Computed values

With DFT (r2SCAN), we obtain for Na2FeSnSe4 (space group No. 82) (remark: not the ground state; doubtful: it includes the strain energy of another functional's geometry) an E_f of -0.8 eV atom⁻¹. With DFT-PBEsol, we obtain for Pb2Hg2SeTe3 (space group No. 166) an E_f of -0.2 eV atom⁻¹. Calculations on LaZrNO2 (space group Imma) with DFT (r2SCAN) yield an E_f of -3.1 eV atom⁻¹. Calculations on CoAg (space group No. 129) with MACE-MPA-0 (machine-learned potential) yield an E_f of 0.2 eV atom⁻¹. Calculations on Sn4Si7C (space group P3m1) with vdW-DF (remark: doubtful: it includes the strain energy of another functional's geometry) yield an E_f of 0.5 eV atom⁻¹. With PBEsol+D3(BJ), we obtain for Cs2PbTe2 (space group No. 72) (remark: doubtful: it includes the strain energy of another functional's geometry) an E_f of -0.8 eV atom⁻¹. Calculations on TiPdAu6 (space group C2/m) with DFT (r2SCAN) yield an E_f of -0.2 eV atom⁻¹. Calculations on Ba2Co3O5 (space group No. 71) with DFT-PBEsol yield an E_f of -1.6 eV atom⁻¹. With DFT (r2SCAN), we obtain for AuOF (space group No. 12) an E_f of -0.2 eV atom⁻¹. With DFT-PBEsol, we obtain for La4Ni8AgAuSb6 (space group No. 121) an E_f of -0.7 eV atom⁻¹. With DFT (r2SCAN), we obtain for Sr2CaB6O12 (space group No. 148) an E_f of -2.9 eV atom⁻¹. With MACE-MPA-0 (machine-learned potential), we obtain for In2Sc3Ga2As7 (space group No. 107) an E_f of -0.5 eV atom⁻¹. Calculations on MgCd2Sn2Se5 (space group No. 166) with hybrid DFT (HSE06) yield an E_f of -0.7 eV atom⁻¹. Calculations on ZrPd3Si5 (space group No. 44) with MACE-MPA-0 (machine-learned potential) yield an E_f of -0.3 eV atom⁻¹. Calculations on Nb4InSnC2 (space group No. 187) with GAM yield an E_f of -0.2 eV atom⁻¹. Calculations on Mo6SnSi (space group P4/mmm) with PET-MAD-S 1.6 (machine-learned potential) yield an E_f of 0.1 eV atom⁻¹. With MACE-MPA-0 (machine-learned potential), we obtain for Zr3Hf2TiGe2P (space group No. 38) (ordered, space group Amm2, 33% unlike pairs) an E_f of -0.9 eV atom⁻¹. With DFT-PBEsol, we obtain for ZrTaHf6 (space group Amm2) an E_f of 0.1 eV atom⁻¹. With PET-OMat-S (machine-learned potential), we obtain for MgHgSeTe (space group No. 25) an E_f of -0.6 eV atom⁻¹. With rev-vdW-DF2, we obtain for Mg2HfZrN4 (space group No. 10) (remark: doubtful: it includes the strain energy of another functional's geometry) an E_f of -1.6 eV atom⁻¹. Calculations on Ce2Cu2Cd (space group No. 71) with DFT-PBEsol yield an E_f of -0.1 eV atom⁻¹. Calculations on BaAu2As2 (space group No. 11) with PET-OMat-S (machine-learned potential) yield an E_f of -0.6 eV atom⁻¹. Calculations on In5AlAs6 (space group No. 6) with hybrid DFT (HSE06) yield an E_f of -0.4 eV atom⁻¹. Calculations on Pt2Cu2Al (space group No. 166) with DFT-PBEsol yield an E_f of -0.1 eV atom⁻¹.